Simulation summary

According to r2SCAN, a neutral missing strontium atom (v_Sr) in Sr3NiPtO6 (R-3c, rhombohedral) (supercell size: 44 atoms, reference: pure elements) has an E_f of 7.36 eV.

At the r2SCAN level, the (100) surface of Mg7InSn2 (I4/mmm) (9.6 Å film) shows a mean density of states in a window of roughly ±0.2 eV centred on EF of 0.262 states/eV per atom.